Calculations on CsRbAgInBr6 (F-43m) with PBE+D3 yield a V/N of 33.9 A^3/atom. With HSE06 hybrid DFT, we obtain for In2Ga2PSb2As (P1) (remark: doubtful: it includes the strain energy of another functional's geometry) an excess enthalpy over a mechanical mixture of C2 In2Ga2PAs3 and C2 In2Ga2PSb3 of 4.171 meV/atom. Calculations on the (1 0 0) surface of In5P4As (I-4m2) (6.4-Å-thick slab) with DFT-LDA yield an EA of 4.74 eV. With r2SCAN meta-GGA, we obtain for Nb3BC (Pmc21) a V/N of 12.2 A^3/atom. Calculations on the (1 0 1) surface of LaRu2P2 (I4/mmm) (7.6-Å-thick slab) with DFT (PBE) (remark: doubtful: the cells may differ in a second way, such as a distortion that only some of them made, so their differences needn't come from the stated change) yield an E_surf of 1.51 J/m^2. With vdW-DF, we obtain for Cs2CrFeCl6 (C2/m) a calculated energy band gap of 0.00 eV. With DFT (PBE), we obtain for the (10-10) surface of wurtzite AlAs (P63mc) (14.0-Å-thick slab) an avg. NN distance rNN of 2.451 Å, a height difference between the highest and lowest nuclei in the film of 12.19 Å and a shortest interatomic contact of 2.375 Å. Calculations on Hf2ZrVN4 (Cmmm) with DFT (PBEsol) yield a magnetic moment of 0.12 μB per atom. With DFT-LDA, we obtain for Pd-site Ag (8-fold site) in CaPd5 (P6/mmm) (1-in-30 replacement) (remark: doubtful: it includes the strain energy of another functional's geometry) an energy of substitution of 0.27 eV. Calculations on the (010) surface of ZrTiSi2 (Pmc21) (15.4 Å film) with r2SCAN meta-GGA yield a work function φ of 3.76 eV. Calculations on the (001) surface of Pt (Fm-3m) (13.7 Å film) with DFT (PBEsol) yield a density of electronic states g(E) within roughly 0.2 eV on either side of the Fermi level of 1.890 states/eV per atom. Calculations on the (11-20) surface of layered hexagonal AlN (P63/mmc) (5.0 Å film) with DFT (PBE) yield an E_surf of 2.01 J/m^2.